DFT results

HfS3 (P21/m), Zr substituting for Hf, 1 in 12 by r²SCAN+D3(BJ)-ATM => substitutional energy -0.20 eV
Cu2RhMg3 (#123), (110) face, 6.6 Å thick film by r²SCAN (remark: doubtful) => density of states within about 0.2 eV of the Fermi energy 0.316 states/eV per atom
AgV4S8 (#119) by r²SCAN+D3(BJ) => formation energy -0.94 eV/atom
BiScSr2O6 (#14), (010) face, 11.6 Å thick film by PBEsol => ionisation energy 5.98 eV
hexagonal InGaO3 (P63/mmc), Y substituting for In, 1 in 6 by HSE06 => substitutional energy -5.02 eV
Y5S6 (#12), (010) face, 5.8 Å thick film by MACE-MPA-0 (machine-learned potential) => surface energy σ 1.31 J m-2
Sn6SiO8 (I-4m2), Pt substituting for Sn, 1 in 12 by HSE12 (remark: doubtful) => calculated maximum gap around the Fermi energy 1.031 eV
Ga4In2Te3Se3 (#8) by rev-vdW-DF2 => formation energy -0.39 eV/atom
Lu3YbO4Cl4 (#6) by r²SCAN-L (remark: doubtful: it includes the strain energy of another functional's geometry) => energy of mixing ΔE_mix (reference states: YbOCl and LuOCl, both in space group R-3m) -0.112 meV atom⁻¹
MgAg2Cu (Fm-3m), (110) surface, 4.4 Å film by HSE12s (remark: doubtful: the k-mesh, or the interpolation on it, may be too coarse) => work function Φ 4.04 eV
Co2Mo2W (#107), (110) face, 10.9 Å thick film by HSE06 => calculated band gap 0.00 eV
Pd4Ga3Ge (R3) by r²SCAN => volume 14.9 A^3/atom
Mg2C3 (Pnnm), Br substituting for Mg, 1 in 16 by HSE06 (remark: doubtful: it includes the strain energy of another functional's geometry) => substitutional energy 4.24 eV
Hf4Se (#122), (100) face, 12.4 Å thick film by HSE06 => density of states within about 0.2 eV of the Fermi energy 0.454 states/eV per atom
MoI3 (Pmmn), Te substituting for I (site 2 of 4), 1 in 24 by LDA => total magnetization of the cell 1 μ_B
AuKCl2 (#12) by HISS+SOC => calculated minimum vertical band gap 5.797 eV